Crystal	Space group	Case	Method	Remark	Result
bare (111)-oriented Au	-	band of the antisymmetric N-C stretch of CH3 bonded to N (mixed with the rock of CH3 bonded to N; one mode per cell) at the reacting site after the step SiMe3(NMe2) → SiMe3* + NMe2*, 1.2 nm² cell	rev-vdW-DF2	the real surface's full reconstruction is left out; the product may have lower forms	average length of the stretching bonds 1.464 Å
β-Ga$_{2}$O$_{3}$	C2/m, No. 12	Cd on the Ga site (Cd$_{Ga}$), octahedral Ga site, charge -1, no free-carrier scattering, averaged over directions	PBEsol (partly with r²SCAN force constants) + T-matrix and Boltzmann transport	the same calculation in r2SCAN missed its lab check on dopants that give free carriers; the defect's scattering is probably a little low	phononic thermal conductivity at 300 K with 1 × 10¹⁷ defects per cubic centimeter 17.0 W/m-K; lattice thermal conductivity at 300 K for a defect concentration of 1 × 10¹⁸ cm⁻³ 16.9 W/m-K; lattice thermal conductivity (LTC) with 1 × 10^19 defects/cm^3 at T = 300 K 16.5 W/m-K; 300 K lattice thermal conductivity at a defect density of 1E20 cm-3 13.9 W/m-K; κ$_{ph}$ (T = 300 K, n$_{def}$ = 1 × 10²¹ cm⁻³) 8.29 W/m-K
Si(110), with one H on each top Si atom	-	etch step (*Si)(*SiH)2Si• + Br2(g) → (*Si)(*SiH)2SiBr + Br(g) (the dangling bond taking Br from Br2), 1.25 nm² cell	HSE06-D3(BJ)//r²SCAN+rVV10 with a ωB97M-V cluster correction	r2SCAN+rVV10 missed its lab check on barriers; no saddle was found; semilocal DFT tends to lower or remove radicals' barriers	overall barrier height (greatest energy of any state above any preceding one, desorption steps included) 0.32 eV
amorphous Si2N2O with 1.7 NH2, 3.4 OH and 3.4 NH per nm²	-	etch step (*O)2Si(OH)2 + H2O(g) → (*O)Si(OH)3 + *OH (H2O breaking the Si-O back bond, with a neighbouring group of the surface as the proton's relay; once the site has reacted with 1 H2O), at the Si that starts bonded to O at 1.60, O at 1.63, O at 1.63 and O at 1.63 Å, whose 1.63 Å bond breaks, 1.18 nm² cell	r²SCAN+rVV10	its edge-sharing tetrahedra may be unusually reactive; one patch of a glass that a learned potential made; one site of one small amorphous model; the surface is metastable, as it has a lower form	out-of-plane dipole change per cell with the reaction products still adsorbed (relative to the surface before reaction, positive outwards) 0.01 e Å
a-InZnO (In:Zn = 1:5)	-	Zn atom (bonded to 4 O; 3.48 Å from the defect) at an O vacancy holding one H (charge +1; as H on metal; the missing O was bonded to 2 In and 2 Zn; nearest metals Zn at 2.0 Å, Zn at 2.0 Å, In at 2.2 Å, In at 2.9 Å and Zn at 3.2 Å)	HSE06 on r²SCAN geometries	such values missed their lab check; a learned potential made the glass	⁶⁷Zn C_Q -15.4 MHz
SiH$_{3}$N(CH$_{3}$)$_{2}$(ads) → N(CH$_{3}$)$_{2}$(ads) + SiH$_{3}$(ads) on Si-terminated TiSi$_{2}$(111) (C54 phase) precovered with 4.4×10¹⁴ CH$_{3}$CH(CH$_{3}$)O per cm²	-	1.36 nm² cell	harmonic transition-state theory on r²SCAN+rVV10//rev-vdW-DF2	the same calculation in rev-vdW-DF2 missed its lab check on clean surfaces' barriers; the layer has a lower arrangement that the search missed; the surface itself rearranges; counts from the reactant's rearranged layer; the top may be too high, as its layer is in a higher form than the reactant's; the search may have missed a lower arrangement of the layer; may be too fast, as any rise to the separated fragments isn't counted	log10(s$_{r}$) at 300 °C, with s$_{r}$ the reactive sticking coefficient without blocking by the layer -30.1
the aqueous cleavage of the Y-O bond of Y(OH)2(H2O)-OY(OH)2(H2O) (a cluster model of Y2O3) by HF with H3O⁺	-	3 further explicit waters, etchant at 1 mol/L, its parts already together, an alternative to the lowest path found, a path on which the metal first binds the new group	PBE0-D3(BJ)/SMD//B3LYP-D4	this method missed its lab check; the metal has fewer neighbors than in many solids, so may react far more easily than its film; the metal may hold too few waters; ωB97M-V's barriers on metals are below measured ones; forms with a further bridge, which can be much lower, were left out	Gibbs energy of activation at 25 °C taken as the largest increase from the reactants or any preceding minimum 43.4 kJ/mol
AlH$_{2}$Cl(ads) → AlHCl(ads) + H(ads) on Al/Cu-terminated η2-CuAl(001) in the b < c < a axis setting	-	-	r²SCAN+rVV10//rev-vdW-DF2	this method puts whole depositions too far uphill	reaction energy relative to isolated adsorbed species, without coadsorbate interactions 0.34 eV
the reaction SiH2I2* → SiHI2* + H* on Ni/Si-terminated NiSi(111) precovered with 8.6 CO per nm²	-	1.16 nm² cell	RPBE//rev-vdW-DF2	not checked against measurements; the surface itself rearranges; it may split as it lands; the layer rearranges into a higher form than its reference, and a lower one may exist	reaction energy relative to isolated adsorbed species, without coadsorbate interactions 1.03 eV
amorphous 10:1:1 indium-gallium-zinc oxide	-	In atom (bonded to 5 O at 2.08 to 2.20 Å), defect-free, quenched sample 5	DFT-r2SCAN	such values missed their lab check, which had only other elements; a learned potential made the glass	quadrupole coupling constant C_Q of ¹¹⁵In 258 MHz; electric-field-gradient (EFG) asymmetry η 0.79
amorphous In-Ga-Zn oxide (In:Ga:Zn = 2:1:1)	-	In atom (bonded to 6 O; 3.21 Å from the defect) at an O vacancy holding two H (charge +2; as one H on metal and a hydroxyl; the missing O was bonded to 1 In, 2 Ga and 1 Zn; nearest metals Ga at 1.7 Å, Zn at 2.0 Å, In at 2.2 Å, Ga at 2.9 Å and In at 3.8 Å)	HSE06 on r²SCAN geometries	such values missed their lab check, which had only other elements; a learned potential made the glass	quadrupole coupling constant C_Q of ¹¹⁵In 101 MHz
the gas-phase addition W((CH3)3CN)2(N(CH3)2)2 + SiH2Cl2 → W(SiH2ClNC(CH3)3)((CH3)3CN)(N(CH3)2)2Cl	-	-	ωB97X-D3(BJ)	-	entropy of reaction at 298 K and 1 bar -222.1 J/(mol K); change in zero-point energy on reaction 13.0 kJ/mol
ScAl	Pm-3m	free-standing 1.01 nm diameter [110] nanowire, 20 atoms per repeat, as Al10Sc10	RPBE on rescaled r²SCAN geometries	this method missed its lab check on elements' work functions	electron work function 3.42 eV
Hf$_{0.5}$Zr$_{0.5}$O$_{2}$:Ba (Pca2₁, 3.12% cation-site substitution, 1.56% of O sites vacant for charge balance)	-	(111) film at -2% biaxial strain, one quasi-random Zr16Hf15BaO63 cell, lowest unconstrained path found for polarization reversal in 32 formula units	r²SCAN+rVV10	-	volume per cation site (TS) 33.31 Å3; calculated band-gap energy (at the transition state) 4.34 eV
4H-SiC	P6$_{3}$mc, No. 186	F–F complex (F$_{C}$–F$_{i}$), on the quasi-cubic site of C, net spin 0 μB at charge +2 and 1 μB at charge +1	DFT-HSE06	such energies were too low in their lab check	vertical transition energy for radiative electron capture, initial charge state +2 0.68 eV; optical ionization energy (vertical) for electron detrapping from charge +1 1.02 eV; vertical emission energy for radiative hole capture at charge state +1 2.12 eV; vertical absorption energy for exciting a valence band electron to the defect at charge +2 2.46 eV
AlN(0001) with 3 OH + 1 H$_{2}$O per four top-layer Al atoms, one on each	-	etch step *Al + *OH + HCl(g) → *Al-Cl + H2O(g) (HCl turning OH into H2O), 1.00 nm² cell	r²SCAN+rVV10	one edge is a state of the slab's back; other bonds change too; the polar slab has an unscreened field; the surface is metastable, as it has a lower form	position of the slab's highest occupied electronic level after the step and loss of any gaseous product (vacuum level set to zero) -7.08 eV; lowest unoccupied eigenvalue of the reacted slab, referenced to the vacuum level, with no gas-phase products present -3.64 eV
tetragonal SrTiO3	I4/mcm	Re on Ti's site, charge +2, spin 1/2, about C1 symmetry, nucleus: O with 1 Re at 1.85 Å, 1 Ti at 2.16 Å and 2 Sr at 2.71 to 2.75 Å, 1.85 Å from the atom with the most spin	DFT-HSE06	some of the distortion may be the host's own	isotropic part of the ¹⁷O hyperfine tensor 2.01 MHz; anisotropic ¹⁷O hyperfine coupling constant b (A∥ = a + 2b) -1.78 MHz; C$_{Q}$(¹⁷O) -0.95 MHz; EFG asymmetry (V$_{xx}$ − V$_{yy}$)/V$_{zz}$ 0.03; ∫(ρ↑ − ρ↓) dV over the atom's Voronoi cell -0.016 electrons; p-projected spin magnetization within the atom's PAW sphere -0.019 electrons
dissociation of adsorbed SiH$_{2}$Cl$_{2}$ into SiHCl$_{2}$* and H* on Si-terminated Mo$_{3}$Si(110) bearing 3.7 N(CH$_{3}$)$_{2}$ per nm²	-	1.35 nm² cell	optB88-vdW//rev-vdW-DF2	not checked against measurements; the layer rearranges into a higher form than its reference, and a lower one may exist; the search may have missed a lower arrangement of the layer	reaction energy relative to isolated adsorbed species, without coadsorbate interactions 0.24 eV
amorphous 5:1:6 indium-gallium-zinc oxide	-	Zn atom (bonded to 4 O; 3.59 Å from the defect) at an O vacancy holding one H (charge +1; as H on metal; the missing O was bonded to 2 In and 2 Zn; nearest metals Zn at 1.7 Å, In at 2.0 Å, In at 2.6 Å, Zn at 2.8 Å and Zn at 3.0 Å)	HSE06 on r²SCAN geometries	such values missed their lab check; a learned potential made the glass	⁶⁷Zn C_Q 17.6 MHz
interstitial Cl inside the layer in free-standing monolayer ZrNCl (β)	-	-	r²SCAN+rVV10	the same atoms are lower as another defect; its charges may be different centres; such values missed their lab check	(2+/+) thermodynamic transition level above the valence band edge -0.33 eV; (2+/+) thermodynamic transition level below the conduction band edge 2.52 eV; ε(+2/+1) vs. vacuum -7.27 eV; (+/0) thermodynamic transition level above the valence band edge 1.27 eV; (+/0) thermodynamic transition level below the conduction band edge 0.92 eV; ε(+1/0) vs. vacuum -5.68 eV
a-InZnO (In:Zn = 5:1)	-	O atom (neighbours In at 2.05 Å (which has 5 O), In at 2.16 Å (5 O), Zn at 2.16 Å (5 O), Zn at 2.30 Å (4 O); 2.85 Å from the defect) at an O vacancy holding one H (charge +1; as H on metal; the missing O was bonded to 2 In and 1 Zn; nearest metals Zn at 1.9 Å, In at 2.2 Å, In at 2.5 Å, Zn at 3.2 Å and In at 3.2 Å)	HSE06 on r²SCAN geometries	such values missed their lab check; a learned potential made the glass	nuclear quadrupole coupling constant C_Q of ¹⁷O 3.53 MHz; electric-field-gradient (EFG) asymmetry η 0.74
bare (0001)-oriented Ru	-	band of the bend of CH bonded to two C and two Ru (the 3rd highest in wavenumber of 3 such; 2 modes per cell) at the reacting site after the step RuCp2 → C10H9Ru* + H* (RuCp2 dissociates at a C-H bond of a ring), 1.0 nm² cell	DFT-PBEsol	not checked against measurements; the product may have lower forms	out-of-plane IR intensity per cell 7.7 km/mol
RuAl	Pm$\bar{3}$m, No. 221	adsorbed H* on the (110) facet, unreconstructed, with the step along [1-11], on the vicinal (5 4 -1) surface with terraces 10.9 Å wide, one H per 10.3 Å of step, with H at the step, bonded to 1 Ru of the step's foot and 1 Ru of the step's edge	DFT-PBEsol	converged only to about 0.04 eV	ΔΦ relative to the clean surface -0.01 eV
orthorhombic Pmc2₁ MgZnO$_{2}$ with Mo at 1.3×10²¹ cm⁻³ on 6.25% of Zn sites	-	ordered alloy, periodic array of neutral dopants, at the undoped r2SCAN lattice, site symmetry 1, no spin-orbit coupling	TASK on r²SCAN geometries	not checked against measurements; another form is close in energy, and other methods may prefer it	calculated mean energy of the third-lowest majority-spin Mo d level in the gap (above the valence band edge) 2.87 eV; calculated bottom of the third-lowest majority-spin Mo d level in the gap (above the valence band edge) 2.80 eV; calculated top of the third-lowest majority-spin Mo d level in the gap (above the valence band edge) 2.89 eV; filling of the third-lowest majority-spin Mo d level in the gap 100 %; share on Mo of the third-lowest majority-spin Mo d level in the gap 60 %
H-covered Ge(001)-2×1	-	band of the bend of GeH bonded to two Ge (the higher in wavenumber of 2 such; one mode per cell) at the reacting site after the step H* + H* → H2(g) (with both atoms from the first of two neighbouring top atoms that aren't dimerised (GeH-H and GeH-H); each site atom also has an outer H), 2.6 nm² cell	DFT-PBEsol	not checked against measurements; the product may have lower forms	out-of-plane IR intensity per cell 0.0 km/mol
vitreous Si$_{4}$O$_{5}$N$_{2}$	-	reaction Si-N + H2 → Si-H + H-N of one molecule with one Si-N bond, at one 1.73 Å bond picked as typical, with the attacked Si bonded to 2 O and 2 N, and the leaving N to 3 Si at angles of 131° and 131° to the bond	r²SCAN+rVV10	not checked against measurements; a learned potential made the glass	pre-reactive complex energy relative to the separated reactants (free molecule and empty glass) -0.13 eV
β-Si$_{3}$N$_{4}$	-	Os on the Si site (Os$_{Si}$), charge +1, spin 1/2, about Cs symmetry, nucleus: N with 2 Si at 1.75 Å and 1 Os at 1.96 Å, 1.96 Å from the atom with the most spin	DFT-HSE06	-	p-projected spin magnetization within the atom's PAW sphere 0.003 electrons
interfacial As dangling bond backed by two Ga and one Al, with F added, in Al$_{2}$O$_{3}$ on As-terminated GaAs(001)	-	1.0 Å into the GaAs from interface 2, the lower As-terminated (001) face of GaAs against Al2O3	HISS	one site in one model; shallow levels aren't counted; a lower structure may be missing; the passivant also bonds to other atoms; the passivant doesn't stay bonded at the defect; includes a wider rearrangement of the stack; the defect moves or rebonds away from this site	stable charge state at the VBM of GaAs 0.00 e; stable charge state at the CBM of GaAs -2 e
tetragonal PbZr$_{0.5}$Ti$_{0.5}$O$_{3}$(001) thin film (space group P4mm) with chromium (001) top and bottom electrodes shorted together	-	17 cation planes thick, ending in PbO, ordered alloy, bcc Cr strained to fit the film, abrupt single-domain model	RPBE on r²SCAN+rVV10 geometries	not checked against measurements; sensitive to spin; a band edge is near the Fermi level in r2SCAN+rVV10, so carriers may spill into the film	E$_{⊥}$ in the film (normal to the film plane, negative if opposing P) 0.3 MV/cm
Sr/Ge co-substituted wurtzite GaN with cation-site fractions of 4.17% Sr and 4.17% Ge	-	stress-free, one quasi-random Ga44Sr2Ge2N48 cell, single domain	DFT-r2SCAN	not checked against measurements	C$_{11}$ 330 GPa; C$_{12}$ 126 GPa; C$_{13}$ 98 GPa; C$_{33}$ 362 GPa; C$_{44}$ 89 GPa
interfacial hydrogen interstitial in coincidence-matched C54-TiSi$_{2}$(001)/TiN(111) with the TiN slab terminated by N	-	one solute atom per 1.38 nm², matched at 7:19 surface cells, rotated by 4.2°, TiN strained by -3.1% and -3.6%, with a the shortest axis and c the longest	DFT-PBEsol	the same calculation in r2SCAN missed its lab check; an idealized interface, with no sites tried inside the TiN; the fracture surfaces are metastable; the conductor would break within itself first	solute-induced change in the work of separation per solute atom in the Rice-Wang model, solute on the TiN side after fracture (negative = embrittling) -1.70 eV
hydrogenated amorphous silicon, with 10% H (modelled as H12Si108)	-	reaction Si-H + HCl → Si-Cl + H2 of one molecule with one Si-H bond, at one 1.5 Å bond picked as typical, with the attacked Si bonded to H at 1.50, Si at 2.33, Si at 2.35 and Si at 2.48 Å, and the leaving H to 1 Si, with the molecule beside it, before it reacts	r²SCAN+rVV10	a learned potential made the glass	partial charge of the attacked silicon from Bader analysis 0.40 e; Bader charge q(H) of the leaving atom -0.61 e; net Bader charge on the reacting molecule's Cl -0.43 e; QTAIM charge of the transferred H atom 0.33 e